Calculated properties

Sc<sub>2</sub>SiTe (R-3m), (10-10) surface plane, film thickness 5.7 Å | DFT-LDA (remark: doubtful: it includes the strain energy of another functional's geometry) | surface energy 1.26 J/m2
TlFeBr3 (Pnma), (010) surface, 3.8 Å film | HSE (remark: doubtful: it includes the strain energy of another functional's geometry) | surface energy 0.03 J/m2
TiTa8 (I4/mmm), (110) surface, 13.9 Å film | HSE (remark: doubtful: it includes the strain energy of another functional's geometry) | surface energy 2.58 J/m2
K<sub>4</sub>CdBi<sub>2</sub> (R-3m), (11-20) surface plane, film thickness 9.1 Å | PET-MAD-S 1.6 (machine-learned potential) | surface energy 0.29 J/m2